PBE run on NaLiSe (sodium lithium selenide) (space group F4̄3m, #216), ε_biax = -0.75% in the (001) plane (remark: without LO-TO splitting) finished: highest optical phonon frequency at Γ = 242 1/cm
PBEsol run on InAlN2 (space group R3m), at 3 GPa (remark: without LO-TO splitting) finished: highest optical phonon frequency at Γ = 735 1/cm
CHGNet 0.3.0 (machine-learned potential) run on Ni2MnIn (space group Fm-3m) (remark: without LO-TO splitting) finished: highest optical phonon frequency at Γ = 138 1/cm
MACE-MPA-0 (machine-learned potential) run on SrCaAl₄Si₄ (strontium calcium aluminum silicide) (space group P2/m, #10) (remark: without LO-TO splitting) finished: highest optical phonon frequency at Γ = 331 1/cm